{"compound": "V3Mn3Ga2N2", "space_group": "P-4m2", "system": "-1.5% biaxial strain in the (110) plane, other dimensions held", "method": "MACE-MPA-0 (machine-learned potential)", "strain-induced change in total energy [meV/atom]": 5.782, "⟨σ∥⟩ (tension positive) [GPa]": -5.280}
{"compound": "InGa4AlSb6", "space_group": "R3", "method": "PET-OMat-S+D3(BJ) (machine-learned potential)", "Voigt–Reuss–Hill shear modulus [GPa]": 25.29, "Young's modulus E in the Hill approximation [GPa]": 64.61, "C11 [GPa]": 83.83, "C12 [GPa]": 34.68, "C13 [GPa]": 24.34, "C33 [GPa]": 101.1}
{"compound": "GaPb3", "space_group": "P63/mmc", "system": "+3% biaxial strain in the (0001) plane", "method": "MACE-MPA-0 (machine-learned potential)", "strain-induced change in total energy [meV/atom]": 6.849, "⟨σ∥⟩ (tension positive) [GPa]": 1.156}
{"compound": "TiNb2MoN4", "space_group": "P3m1", "system": "(11-20) in-plane biaxial strain of -1%", "method": "r²SCAN", "unit cell dimension a [Å]": 2.891, "c lattice constant [Å]": 11.22, "density ρ [g/cm^3]": 7.821, "nearest-neighbor distance averaged over all atoms [Å]": 2.161, "shortest Ti–neighbor distance in the first coordination shell [Å]": 2.137, "maximum distance from Ti to its first-shell neighbors [Å]": 2.157}